DFT results

Li-Hf codoped zincblende AlN with 8.33% and 16.7% of the cations replaced, respectively, 0 GPa, Al36Hf8Li4N48 quasirandom supercell, single configuration; r2SCAN+rVV10; effective coordination number of nitrogen: 3.8; average first-shell bond length of N: 1.925 Å
wurtzite-structure GaN containing 25 at.% calcium and 12.5 at.% niobium relative to total cations, 0 GPa, Ga30Ca12Nb6N48 quasirandom supercell, single configuration; r2SCAN+rVV10; effective coordination number of nitrogen: 3.4; average first-shell bond length of N: 1.988 Å
planar-constrained hexagonal h-GaN with 37.5% of the cations replaced by Mg and 12.5% by W, 0 GPa, Ga24Mg18W6N48 quasirandom supercell, single configuration; r2SCAN+rVV10 (remark: an electronic state is unsure); effective coordination number of nitrogen: 3.9; average first-shell bond length of N: 2.001 Å
planar-constrained hexagonal h-AlN with 16.7% of the cations replaced by Be and 16.7% by Ge, 0 GPa, Al32Be8Ge8N48 quasirandom supercell, single configuration; r2SCAN+rVV10; effective coordination number of nitrogen: 4.1; average first-shell bond length of N: 1.894 Å
rock salt AlN with Sr on 4.17% of the cation sites and Ge on 4.17% of the cation sites, stress-free, one quasi-random Al44Sr2Ge2N48 cell; r2SCAN+rVV10; effective coordination number of nitrogen: 5.7; average first-shell bond length of N: 2.035 Å
Zn+Sn co-substituted rocksalt AlN (cation-site fractions: 25% Zn, 25% Sn), 0 GPa, Al24Zn12Sn12N48 quasirandom supercell, single configuration; r2SCAN+rVV10; effective coordination number of nitrogen: 5.6; average first-shell bond length of N: 2.111 Å